Calculated properties

PBE gives Sr_Ba in CaC2-type barium peroxide (1 in every 8 substituted) a calculated largest gap near E_F of 2.391 eV and a calculated energy gap between occupied and unoccupied states of 2.391 eV.